Gd2S3 [Pnma], (001) surface, 7.5 Å film; r2SCAN meta-GGA; highest spin moment of any atom 6.780 Bohr magnetons
Mn2Co4Ga2C [I4/mmm]; r2SCAN meta-GGA (remark: doubtful: it relaxed to a cell whose proportions differ from the given one's by over 8%); theoretical energy gap 0.0 eV
Ca6Pt5Au [Immm], neutral Ca vacancy (next to 2 Au, 6 Ca and 6 Pt), 24-atom cell; r2SCAN meta-GGA; mean outward displacement of first-shell atoms from the defect site 0.051 Å; maximum host-atom displacement 0.879 Å
BiSn3Au3Sb2 [P1]; HSE06 hybrid DFT (remark: doubtful: it includes the strain energy of another functional's geometry); energy of mixing ΔE_mix (reference states: AuSnSb and AuSnBi, both in space group R3) -0.450 meV per atom
ZnPt4Fe [P4/mmm]; HSE03; density of states within about 0.2 eV of the Fermi energy 0.406 states/eV per atom; near-EF spin polarization -28.54 %; highest spin moment of any atom 3.575 Bohr magnetons
CuZn7Zr8 [I4/mmm], close pair; r²SCAN+SOC; density of states within about 0.4 eV of the Fermi energy 0.627 states/eV per atom
Ni14GaAl [P4/mmm], neutral Al-on-Ni antisite (site 3 of 5), 32-atom cell; r2SCAN meta-GGA; mean outward displacement of first-shell atoms from the defect site 0.013 Å; maximum host-atom displacement 0.103 Å
AgAlS2 (silver aluminum sulfide) [R-3m], (11-20)-oriented surface, 12.3 Å film; HSE06 hybrid DFT; CBM depth below vacuum 3.8 eV
FeSi2 [P4/mmm], Os substituting for Fe, 1 in 8; PBEsol+DMFT; maximum long-time d-shell magnetic moment in the paramagnetic phase 0.250 Bohr magnetons; maximum instantaneous local moment of a d shell 1.579 Bohr magnetons
ZnAgSrSi2 [I-4m2], (100)-oriented surface, 8.5 Å film; BLYP (remark: doubtful: it includes the strain energy of another functional's geometry); E_surf 0.6 J/m²
Ti2ZrHf6 [P6/mmm]; PET-OMAD-S (machine-learned potential); ΔHf 0.0 eV/atom
ordered PdTeSe0.5S0.5 [P3m1], two-dimensional crystal, 2 layers; r²SCAN+D3(BJ); density of states within about 0.2 eV of the Fermi energy 0.410 states/eV per atom